Calculated properties

compound	symmetry	system	expt.	method	remark	static εr
BeHgS2	I-42d	-	-	DFT-PBEsol	-	14.1
Rb5H4Cl	Immm	-	-	DFT-r2SCAN	-	8.2
SrSnN2	I-42d	-	-	DFT-PBEsol	doubtful	15.9
β-TeO₃	-	+1.6% biaxial strain in the (10-10) plane, other dimensions held	-	DFT-PBEsol	doubtful	15.4
CsLi₂Cl₂I	No. 11	-	-	DFT-r2SCAN	-	6.0
Na₃HF₂	No. 71	+1.6% uniaxial strain along [001]	-	DFT-PBEsol	-	6.6
SiO₂	No. 5	+1.5% uniaxial strain along [100], other dimensions held	unstrained SiO2 (amorphous, fused quartz): static permittivity 3.78 (at 1 kHz)	DFT-PBEsol	-	3.5
LiAl₂NbO₆	No. 146	-	-	DFT-r2SCAN	-	14.6
ordered Mg₀.₅Cd₀.₅Se	No. 7	-	-	DFT-r2SCAN	-	9.7
Cs2CaCd2Te4	C2/m	-	-	DFT-PBEsol	-	11.3
CaCdOTe	No. 186	-	-	DFT-r2SCAN	doubtful	14.0
ZrMo₂O₈	No. 31	+1% uniaxial strain along [010]	-	DFT-PBEsol	-	12.3